{"compound": "indium monotelluride", "space_group": "Pnnm, orthorhombic", "system": "carriers: holes", "method": "PBEsol, with the gap widened to HSE06's", "electronic dielectric constant with a scissor shift to the HSE06 band gap": 14.3, "static dielectric constant ε_0 with a scissor correction to the HSE06 gap": 21.9}
{"compound": "SiC", "space_group": "Pbam", "system": "carriers: holes", "method": "PBEsol, with the gap widened to HSE06's", "electronic dielectric constant with a scissor shift to the HSE06 band gap": 6.3, "static dielectric constant ε_0 with a scissor correction to the HSE06 gap": 9.9}
{"compound": "CuHgZnAlS₄", "space_group": "I4̄, tetragonal", "system": "carriers: electrons", "method": "PBEsol, with the gap widened to HSE06's", "electronic dielectric constant with a scissor shift to the HSE06 band gap": 6.1, "static dielectric constant ε_0 with a scissor correction to the HSE06 gap": 10.1}
{"compound": "cubic K₂Sn₂O₃", "system": "carriers: holes", "method": "PBEsol, with the gap widened to HSE06's", "electronic dielectric constant with a scissor shift to the HSE06 band gap": 4.6, "static dielectric constant ε_0 with a scissor correction to the HSE06 gap": 9.8}
{"compound": "MgGa₂SnN₄", "space_group": "I4̄2m, tetragonal", "method": "PBEsol, with the gap widened to HSE06's", "electronic dielectric constant with a scissor shift to the HSE06 band gap": 5.5, "static dielectric constant ε_0 with a scissor correction to the HSE06 gap": 10.0}
{"compound": "3R-molybdenum disulfide", "system": "carriers: electrons", "method": "PBEsol, with the gap widened to HSE06's", "electronic dielectric constant with a scissor shift to the HSE06 band gap": 11.0, "static dielectric constant ε_0 with a scissor correction to the HSE06 gap": 11.1}
{"compound": "In₂GaAlP₄", "space_group": "I4̄2m, tetragonal", "system": "carriers: electrons", "method": "PBEsol, with the gap widened to HSE06's", "electronic dielectric constant with a scissor shift to the HSE06 band gap": 8.7, "static dielectric constant ε_0 with a scissor correction to the HSE06 gap": 11.3}
{"compound": "MgSb", "space_group": "Pbca, orthorhombic", "system": "carriers: electrons", "method": "PBEsol, with the gap widened to HSE06's", "electronic dielectric constant with a scissor shift to the HSE06 band gap": 13.5, "static dielectric constant ε_0 with a scissor correction to the HSE06 gap": 20.8}